Calculated properties

Task: estimate the MACE-MPA-0 (machine-learned potential) result for Ti$_6$Si$_2$C (space group P$\bar{6}$2m).
Answer: second-order elastic constant C$_{44}$ 108.5 GPa, maximum zone-centre phonon frequency ω$_{max}$ of the modelled cell 319.8 cm-1, energy relative to the composition-weighted average of Ti$_2$Si and Ti$_2$C in their P$\bar{6}$2m forms -50.76 meV/atom, Voigt-Reuss-Hill Poisson ratio ν$_{VRH}$ 0.280, longitudinal wave velocity of the polycrystalline aggregate 7.169 km/s and polycrystalline shear wave velocity 3.964 km/s